DFT results

gallium aluminum antimonide (GaAlSb2) in R3m was studied in AM05, where its calculated band-gap energy equals 0.3 eV.
Within PBE+D3(BJ), GeSi2N4 in P21/m (+1.5% [010]/[100] shear strain) is found to have a calculated band-gap energy of 3.7 eV.
Within Stillinger-Weber (force field), mercury cadmium selenide (HgCdSe2) in P3m1 (pressurized to 2 GPa) is found to have a frequency of the lowest Γ-point optical mode (negative values denote imaginary frequencies) of 59.33 cm⁻¹.
Within DFT (PBEsol), Cu2SSe in P3m1 (-1% (0001) biaxial strain) is found to have a strain component in the direction normal to (0001) of 0.557 %.
the Mn-Co-Pt compound Mn3Co2Pt5 in P2/m (+1.12% [001]/[010] shear strain) was studied in DFT (PBE), where its magnetization M equals 1.7 μB/atom.
Within DFT (PBEsol), titanium molybdenum nitride (TiMoN) in I-4m2 (uniaxial strain ε = +2% along [001]) is found to have a calculated band-gap energy of 0.0 eV.
Within DFT (LDA), zinc telluride in P63mc (uniaxial strain ε = +0.5% along [0001]) is found to have an energy relative to the unstrained structure of 0.167 meV atom⁻¹ and an axial stress under uniaxial loading (tensile positive) of 0.386 GPa.
MnP-type iron arsenide (+1.5% (001) biaxial strain) was studied in DFT (PBEsol), where its largest Fe–ligand distance in the first coordination shell equals 2.453 Å and its strain component in the direction normal to (001) equals -1.176 %.
Within DFT (PBEsol), PtKS6I in P312 (+1.5% equibiaxial strain in (10-10), other strain components zero) (remark: doubtful: the gap is so narrow that the bands may be crossed or inverted) is found to have a calculated smallest valence-to-conduction band gap at the same k-point of 0.168 eV.
strontium cadmium fluoride (SrCd3F8) in Pm-3m was studied in DFT (PBEsol), where its cell length a equals 5.490 Å, its density equals 5.790 g/cm³, its ⟨d_NN⟩ equals 2.364 Å, its shortest bond length from F to its first coordination sphere equals 2.357 Å and its largest F–ligand distance in the first coordination shell equals 2.818 Å.
Within PET-OMat-S (machine-learned potential), the Ni-Mn-Hg compound Ni2MnHg in Fm-3m is found to have a ΔE_f of 0.1 eV per atom.
Within PET-OMat-S+D3(BJ) (machine-learned potential), gallium aluminum arsenide (Ga2Al5As7) in C2 (+1.5% (100) biaxial strain) is found to have an energy relative to the unstrained structure of 3.850 meV atom⁻¹ and a mean in-plane stress (negative in compression) of 1.750 GPa.